First-principles data

When a near-interface P–H complex (P on the Si site) in SiO2/Si(001) (2.7 Å deep in Si, measured from interface 1) is calculated with DFT (r2SCAN) (remark: one site in one model; one charge is only metastable; includes a wider rearrangement of the stack; its depth differs with its charge; the same calculation in HSE06 missed its lab check), the thermodynamic transition level ε(+2/0) relative to the Si valence band maximum is -0.83 eV and the thermodynamic transition level ε(+1/0) relative to the Si valence band maximum is -1.79 eV.
When a Si vacancy decorated with 2 H atoms near the interface of HfSiO4 on Si(001) (at a depth of 3.1 Å in Si, measured from interface 1 between its upper (001) face and HfSiO4) is calculated with TASK (remark: one site in one model; one charge is only metastable; the same calculation in HSE06 missed its lab check), the thermodynamic transition level ε(+2/+1) relative to the Si valence band maximum is -0.33 eV and the thermodynamic transition level ε(-1/-2) relative to the Si valence band maximum is 1.40 eV.
When a Si vacancy near the interface of Si2N2O on Si(001) (3.5 Å into the Si from interface 1) is calculated with HISS (remark: one site in one model; a broken-symmetry spin state; the same calculation in HSE06 missed its lab check), the thermodynamic transition level ε(+1/0) relative to the Si valence band maximum is 0.14 eV.
We ran TASK on a near-interface P–H complex (P on the Si site) in HfO2/Si(001) (at a depth of 0.4 Å in Si, measured from interface 1 between its upper (001) face and HfO2) (remark: one site in one model; a metastable level in HSE06; the passivant doesn't stay bonded at the defect; includes a wider rearrangement of the stack; the same calculation in HSE06 missed its lab check) and found that its thermodynamic transition level ε(+2/+1) relative to the Si valence band maximum is 0.99 eV.